{"formula": "cubic AlCu intermetallic", "sg": "Pm-3m", "xc": "EAM (force field)", "remark": "doubtful: the cell is unstable against strain in DFT", "elastic stiffness constant C11 [GPa]": 53.44, "elastic stiffness constant C12 [GPa]": 78.81, "elastic stiffness constant C44 [GPa]": 46.54}
{"formula": "cubic Ru2Cu intermetallic", "sg": "Fm-3m", "xc": "DFT (PBE)", "remark": "doubtful: the cell is unstable against strain in DFT", "elastic stiffness constant C11 [GPa]": 169.9, "elastic stiffness constant C12 [GPa]": 208.6, "elastic stiffness constant C44 [GPa]": -158.6}
{"formula": "LiZnC12", "sg": "P6/mmm", "xc": "PET-MAD-S 1.6 (machine-learned potential)", "elastic stiffness constant C11 [GPa]": 533.4, "elastic stiffness constant C12 [GPa]": 107.1, "elastic stiffness constant C13 [GPa]": -10.76, "elastic stiffness constant C33 [GPa]": 28.79, "elastic stiffness constant C44 [GPa]": -0.50}
{"formula": "trigonal CdPbSeTe", "sg": "P3m1", "xc": "MACE-MPA-0 (machine-learned potential)", "elastic stiffness constant C11 [GPa]": 36.39, "elastic stiffness constant C12 [GPa]": 19.47, "elastic stiffness constant C13 [GPa]": 19.58, "elastic stiffness constant C33 [GPa]": 45.68, "elastic stiffness constant C44 [GPa]": -0.07}
{"formula": "tetragonal thallium yttrium telluride (TlYTe2)", "sg": "I4/mcm", "xc": "DFT-LDA", "remark": "doubtful: the cell is unstable against strain in DFT", "elastic stiffness constant C11 [GPa]": 38.00, "elastic stiffness constant C12 [GPa]": 11.31, "elastic stiffness constant C13 [GPa]": 17.01, "elastic stiffness constant C33 [GPa]": 77.42, "elastic stiffness constant C44 [GPa]": -57.81}
{"formula": "Pt", "xc": "GFN1-xTB (tight binding)", "elastic stiffness constant C11 [GPa]": 196.8, "elastic stiffness constant C12 [GPa]": 189.5, "elastic stiffness constant C44 [GPa]": -16.36, "measured": "C11 = 347 GPa (fcc), C12 = 250.7 GPa (single crystal, 300 K), C44 = 76.5 GPa (fcc)"}
{"formula": "GeO", "sg": "R-3m", "case": "on the lattice of NiO", "xc": "DFT (PBEsol)", "elastic stiffness constant C11 [GPa]": 484.7, "elastic stiffness constant C12 [GPa]": 484.8, "elastic stiffness constant C13 [GPa]": 604.1, "elastic stiffness constant C33 [GPa]": 324.3, "elastic stiffness constant C44 [GPa]": 135.0}
{"formula": "FeSi-type RuSi", "sg": "P213", "xc": "CHGNet 0.3.0 (machine-learned potential)", "elastic stiffness constant C11 [GPa]": 116.3, "elastic stiffness constant C12 [GPa]": 181.8, "elastic stiffness constant C44 [GPa]": 25.98}